## LiTa₂ (P2₁/m)
r2SCAN results
minimum first-shell coordination distance d_min of Li: 2.683 Å
first-shell Li bond distance (max.): 3.488 Å